1. t-HfO$_{2}$ (112) slab in vacuum (P42/nmc, 8 cation layers), H$_{2}$O adsorbed on both surfaces at 1 per 36 Å² each, indexed to lattice parameters 3.6, 3.6 and 5.2 Å: r²SCAN+rVV10 (remark: not checked against measurements; it may have no barrier to the lower form; sensitive to the arrangement of H; only metastable) ECoN in cation layer 1 (numbered from the side with the higher vacuum level) 5.7, ECoN in cation layer 2 (numbered from the side with the higher vacuum level) 6.1, ECoN in cation layer 3 (numbered from the side with the higher vacuum level) 7.1, ECoN in cation layer 4 (numbered from the side with the higher vacuum level) 6.3, ECoN in cation layer 5 (numbered from the side with the higher vacuum level) 6.4, ECoN in cation layer 6 (numbered from the side with the higher vacuum level) 7.0
2. M-phase (P21/c) ZrO$_{2}$ (-111) film with 5 layers of metal ions and vacuum on both sides, 3 HCl adsorbed on each surface per 44 Å² cell: r²SCAN+rVV10 (remark: not checked against measurements) effective coordination number (ECN) in cation layer 1 from the surface, top and bottom averaged 6.6, effective coordination number (ECN) in cation layer 2 from the surface, top and bottom averaged 6.7, effective coordination number (ECN) in cation layer 3 from the surface, top and bottom averaged 6.7
3. a free-standing (001) film of 6 cation layers cut from tetragonal (P42/nmc) Hf0.5Zr0.5O2, indexed on a 3.6 × 3.6 × 5.2 Å cell, Hf and Zr in alternate planes, 1×2 cell, bare: r²SCAN+rVV10 (remark: not checked against measurements; it may have no barrier to the lower form; only metastable) effective coordination number (ECN) in cation layer 1 from the surface, top and bottom averaged 4.7, effective coordination number (ECN) in cation layer 2 from the surface, top and bottom averaged 5.8, effective coordination number (ECN) in cation layer 3 from the surface, top and bottom averaged 6.2